compound & symmetry & theory & result \\
\hline
Ag$_6$SnF$_{12}$ & R-3 & r2SCAN & mean Bader basin volume V$_{Bader}$ of Ag 18.4 Å^3; mean Bader basin volume V$_{Bader}$ of Sn 9.3 Å^3; mean Bader basin volume V$_{Bader}$ of F 14.0 Å^3 \\
ScCuGe & P-62m & r2SCAN & mean Bader basin volume V$_{Bader}$ of Sc 11.2 Å^3; mean Bader basin volume V$_{Bader}$ of Cu 15.0 Å^3; mean Bader basin volume V$_{Bader}$ of Ge 22.1 Å^3 \\
Y$_2$PdAl & Fm-3m & r2SCAN & mean Bader basin volume V$_{Bader}$ of Y 16.6 Å^3; mean Bader basin volume V$_{Bader}$ of Pd 29.5 Å^3; mean Bader basin volume V$_{Bader}$ of Al 28.7 Å^3 \\
HfGeTe$_4$ & Cmc2$_1$ & r2SCAN+rVV10 & mean Bader basin volume V$_{Bader}$ of Hf 14.6 Å^3; mean Bader basin volume V$_{Bader}$ of Ge 19.7 Å^3; mean Bader basin volume V$_{Bader}$ of Te 35.9 Å^3 \\
CaLaIn$_2$ & Fm-3m & r2SCAN & mean Bader basin volume V$_{Bader}$ of Ca 15.6 Å^3; mean Bader basin volume V$_{Bader}$ of La 26.5 Å^3; mean Bader basin volume V$_{Bader}$ of In 38.5 Å^3 \\
Y$_3$Al$_5$ & Pnma & r2SCAN & mean Bader basin volume V$_{Bader}$ of Y 17.3 Å^3; mean Bader basin volume V$_{Bader}$ of Al 24.9 Å^3 \\
Mg$_5$Pt$_2$ & Ibam & r2SCAN & mean Bader basin volume V$_{Bader}$ of Mg 6.7 Å^3; mean Bader basin volume V$_{Bader}$ of Pt 46.9 Å^3 \\
AlScSr2S5 & Cmc21, no. 36 & r2SCAN & mean Bader basin volume V$_{Bader}$ of Sr 18.5 Å^3; mean Bader basin volume V$_{Bader}$ of Sc 10.3 Å^3; mean Bader basin volume V$_{Bader}$ of Al 5.2 Å^3; mean Bader basin volume V$_{Bader}$ of S 30.7 Å^3 \\
La8SnBi3Te4 & R-3m & r2SCAN+rVV10 & mean Bader basin volume V$_{Bader}$ of La 25.0 Å^3; mean Bader basin volume V$_{Bader}$ of Sn 45.2 Å^3; mean Bader basin volume V$_{Bader}$ of Bi 46.0 Å^3; mean Bader basin volume V$_{Bader}$ of Te 44.3 Å^3 \\
ScZrCo2 & P4/mmm & r2SCAN & mean Bader basin volume V$_{Bader}$ of Sc 11.0 Å^3; mean Bader basin volume V$_{Bader}$ of Zr 14.1 Å^3; mean Bader basin volume V$_{Bader}$ of Co 19.6 Å^3 \\
YbFe$_6$Ga$_6$ & Immm & r2SCAN & mean Bader basin volume V$_{Bader}$ of Yb 14.4 Å^3; mean Bader basin volume V$_{Bader}$ of Fe 12.7 Å^3; mean Bader basin volume V$_{Bader}$ of Ga 15.4 Å^3 \\
tongbaite (Cr$_3$C$_2$) & - & r2SCAN & mean Bader basin volume V$_{Bader}$ of Cr 8.5 Å^3; mean Bader basin volume V$_{Bader}$ of C 9.5 Å^3 \\
Sr$_2$Pd$_5$Au$_5$ & Pmmm & r2SCAN & mean Bader basin volume V$_{Bader}$ of Sr 18.4 Å^3; mean Bader basin volume V$_{Bader}$ of Pd 19.5 Å^3; mean Bader basin volume V$_{Bader}$ of Au 21.0 Å^3 \\
FrCuF$_3$ & P4/mbm & r2SCAN & mean Bader basin volume V$_{Bader}$ of Fr 33.9 Å^3; mean Bader basin volume V$_{Bader}$ of Cu 11.0 Å^3; mean Bader basin volume V$_{Bader}$ of F 14.2 Å^3 \\
WMo & Cmme & r2SCAN & mean Bader basin volume V$_{Bader}$ of W 16.1 Å^3; mean Bader basin volume V$_{Bader}$ of Mo 15.4 Å^3 \\
Mg$_{14}$CuGa & P-6m2 & r2SCAN & mean Bader basin volume V$_{Bader}$ of Mg 11.7 Å^3; mean Bader basin volume V$_{Bader}$ of Cu 46.3 Å^3; mean Bader basin volume V$_{Bader}$ of Ga 45.9 Å^3 \\
Mg$_2$MnTaO$_6$ & P2$_1$/m & r2SCAN+U & mean Bader basin volume V$_{Bader}$ of Mg 5.0 Å^3; mean Bader basin volume V$_{Bader}$ of Mn 8.0 Å^3; mean Bader basin volume V$_{Bader}$ of Ta 8.7 Å^3; mean Bader basin volume V$_{Bader}$ of O 12.9 Å^3 \\
ordered Mg$_{0.25}$Zn$_{0.75}$Zr & P4/mmm & r2SCAN & mean Bader basin volume V$_{Bader}$ of Mg 6.7 Å^3; mean Bader basin volume V$_{Bader}$ of Zr 19.6 Å^3; mean Bader basin volume V$_{Bader}$ of Zn 22.6 Å^3 \\
YNiZn4 & Pmma & r2SCAN & mean Bader basin volume V$_{Bader}$ of Y 16.0 Å^3; mean Bader basin volume V$_{Bader}$ of Ni 15.0 Å^3; mean Bader basin volume V$_{Bader}$ of Zn 16.5 Å^3 \\
C$_{13}$H$_{10}$AgF$_3$N$_4$O$_3$S & P-1 & r2SCAN+rVV10 & mean Bader basin volume V$_{Bader}$ of Ag 21.0 Å^3; mean Bader basin volume V$_{Bader}$ of C 9.4 Å^3; mean Bader basin volume V$_{Bader}$ of O 17.8 Å^3; mean Bader basin volume V$_{Bader}$ of N 13.8 Å^3; mean Bader basin volume V$_{Bader}$ of H 6.2 Å^3; mean Bader basin volume V$_{Bader}$ of S 4.8 Å^3 \\
Fr2NbIBr5 & I4mm & r2SCAN+rVV10 & mean Bader basin volume V$_{Bader}$ of Fr 41.4 Å^3; mean Bader basin volume V$_{Bader}$ of Nb 13.6 Å^3; mean Bader basin volume V$_{Bader}$ of I 44.7 Å^3; mean Bader basin volume V$_{Bader}$ of Br 37.7 Å^3 \\
K$_{10}$Be$_4$O$_9$ & P-1 & r2SCAN & mean Bader basin volume V$_{Bader}$ of K 19.2 Å^3; mean Bader basin volume V$_{Bader}$ of Be 1.7 Å^3; mean Bader basin volume V$_{Bader}$ of O 19.2 Å^3 \\
Ca$_2$AgAl$_6$ & C2/m & r2SCAN & mean Bader basin volume V$_{Bader}$ of Ca 14.5 Å^3; mean Bader basin volume V$_{Bader}$ of Ag 29.6 Å^3; mean Bader basin volume V$_{Bader}$ of Al 20.6 Å^3 \\
Sc$_5$MgRu$_4$ & P4/mmm & r2SCAN & mean Bader basin volume V$_{Bader}$ of Sc 11.1 Å^3; mean Bader basin volume V$_{Bader}$ of Mg 22.9 Å^3; mean Bader basin volume V$_{Bader}$ of Ru 25.0 Å^3 \\